First-principles data

Task: estimate the HSE06 result for tetragonal HfNi₂Si₂ in I4/mmm, no. 139 (+2% [001] uniaxial strain, lateral dimensions fixed).
Answer: electronic density of states near the Fermi level (within about 0.2 eV) 0.351 states/eV per atom, strain energy 4.828 meV/atom and uniaxial stress (+ tensile, − compressive) 5.517 GPa

Task: estimate the PBEsol result for orthorhombic NiCuGe in Amm2, no. 38.
Answer: electronic density of states near the Fermi level (within about 0.2 eV) 0.534 states/eV per atom, Voigt–Reuss–Hill shear modulus 49.56 GPa, modulus of elasticity (Hill average) 132.9 GPa, Voigt-Reuss-Hill Poisson ratio ν_VRH 0.341, longitudinal sound velocity vl (polycrystalline) 5.122 km s⁻¹ and S-wave velocity of the polycrystalline material 2.514 km s⁻¹

Task: estimate the BEEF-vdW result for tetragonal Ti₂Nb in I4/mmm, no. 139.
Answer: electronic density of states near the Fermi level (within about 0.2 eV) 1.752 states/eV per atom, Fermi-surface average of vF 2.682 10⁵ m/s, directionally averaged bare plasma frequency 4.910 eV, unscreened plasma energy in the basal plane 4.816 eV, ħω_p,c 5.093 eV and product of resistivity and electron mean free path, averaged over directions 6.814 10⁻¹⁶ Ω m²

Task: estimate the LDA result for orthorhombic BaNiSnSb in Cmcm, no. 63.
Answer: electronic density of states near the Fermi level (within about 0.2 eV) 0.496 states/eV per atom

Q: What does BLYP give for orthorhombic HfMoTi₂N₄ in Pmmm, no. 47 (same cell size and shape as HfZrTi₂N₄)?
A: The electronic density of states near the Fermi level (within about 0.2 eV) is 0.492 states/eV per atom.

Q: What does SCAN+rVV10 give for trigonal Hf₂ZrS₄Te₂ in P3m1, no. 156 (at a pressure of 1 GPa)?
A: The electronic density of states near the Fermi level (within about 0.2 eV) is 0.233 states/eV per atom.

Task: estimate the LDA result for monoclinic ordered MoSe₀.₅Te₁.₅ in Pm, no. 6 (-1.5% [100] uniaxial strain).
Answer: electronic density of states near the Fermi level (within about 0.2 eV) 0.329 states/eV per atom, strain energy 1.556 meV/atom and uniaxial stress (+ tensile, − compressive) -1.512 GPa

Q: What does WC give for TiFe2Cr in P4/mmm?
A: The electronic density of states near the Fermi level (within about 0.2 eV) is 1.179 states/eV per atom, the Fermi-surface average of vF is 1.863 10⁵ m/s, the DOS spin polarization near EF is 69.48 % and the maximum spin magnetic moment on a single atom is 0.834 μB.

Task: estimate the PBEsol result for tetragonal Zr₂Si₃C₅ in I4̄m2, no. 119.
Answer: electronic density of states near the Fermi level (within about 0.2 eV) 0.113 states/eV per atom, Voigt–Reuss–Hill shear modulus 39.67 GPa, modulus of elasticity (Hill average) 111.0 GPa, elastic stiffness c11 353.8 GPa, elastic stiffness c12 47.38 GPa and elastic stiffness c13 134.3 GPa

Task: estimate the PBEsol result for orthorhombic NbPd₂ in Immm, no. 71.
Answer: electronic density of states near the Fermi level (within about 0.2 eV) 0.616 states/eV per atom and Fermi-surface average of vF 5.554 10⁵ m/s

Task: estimate the r2SCAN result for tetragonal CaPtN in P4₂/mmc, no. 131.
Answer: electronic density of states near the Fermi level (within about 0.2 eV) 0.303 states/eV per atom, directionally averaged bare plasma frequency 4.941 eV, unscreened plasma energy in the basal plane 6.012 eV, product of resistivity and electron mean free path, averaged over directions 15.13 10⁻¹⁶ Ω m² and bulk resistivity × MFP, basal plane 10.25 10⁻¹⁶ Ω m²

Q: What does r2SCAN give for rhombohedral LaPdAu₂ in R3m, no. 160?
A: The electronic density of states near the Fermi level (within about 0.2 eV) is 0.392 states/eV per atom and the Fermi-surface average of vF is 5.418 10⁵ m/s.

Q: What does r2SCAN give for tetragonal YMoPb in P4/nmm, no. 129 (remark: doubtful)?
A: The electronic density of states near the Fermi level (within about 0.2 eV) is 1.027 states/eV per atom.

Q: What does vdW-DF-cx give for HfVS2Se2 in C2/m?
A: The electronic density of states near the Fermi level (within about 0.2 eV) is 0.485 states/eV per atom, the DOS spin polarization near EF is 82.51 % and the maximum spin magnetic moment on a single atom is 1.113 μB.

Task: estimate the r2SCAN result for MgNb2Ni3 in P4/mmm.
Answer: electronic density of states near the Fermi level (within about 0.2 eV) 0.680 states/eV per atom

Q: What does PBEsol give for hexagonal HfAgGa in P6̄m2, no. 187?
A: The electronic density of states near the Fermi level (within about 0.2 eV) is 0.552 states/eV per atom, the Fermi-surface average of vF is 4.621 10⁵ m/s, the Voigt–Reuss–Hill shear modulus is 65.34 GPa, the modulus of elasticity (Hill average) is 168.1 GPa, the elastic stiffness c11 is 234.1 GPa and the elastic stiffness c12 is 94.61 GPa.